DFT results

Within DFT-HSE06, Mo3Mg2O8 (No. 186) is found to have a high-frequency dielectric constant of 5.19, an index of refraction (n) of 2.28, a birefringence Δn of 0.589, a reflectance R (hν < E_g) of 0.152 and an electronic dipole polarizability of 19.8 Å³ per formula unit.
VCaF5 (No. 15) was studied in r2SCAN+U and HSE06, where its high-frequency dielectric constant equals 2.13, its lattice contribution to the static dielectric constant equals 4.15, its index of refraction (n) equals 1.46, its birefringence Δn equals 0.044, its reflectance R (hν < E_g) equals 0.035 and its electronic dipole polarizability equals 6.61 Å³ per formula unit.
As measured, NH4NaSO4·2H2O (P212121) has a refractive index of 1.452 (lecontite, at 589 nm, middle principal value). Within r2SCAN and r2SCAN+rVV10, NH4NaSO4·2H2O (No. 19) is found to have a high-frequency dielectric constant of 2.16, a lattice contribution to the static dielectric constant of 2.73, an index of refraction (n) of 1.47, a birefringence Δn of 0.024, a reflectance R (hν < E_g) of 0.036 and an electronic dipole polarizability of 10.4 Å³ per formula unit.
Within DFT-r2SCAN, CaSc2O4 (Cmcm) is found to have a high-frequency dielectric constant of 4.21, a lattice contribution to the static dielectric constant of 16.2, an index of refraction (n) of 2.05, a birefringence Δn of 0.066, a reflectance R (hν < E_g) of 0.119 and an electronic dipole polarizability of 10.2 Å³ per formula unit.